Calculated properties

## CuNb3O8 (space group P2_1/c, monoclinic), interstitial oxygen
r²SCAN with HSE06 band edges results
remark: further charges may be stable
trap level Et − Ev (1-/2-): 0.98 eV
trap depth Ec − Et (1-/2-): 0.80 eV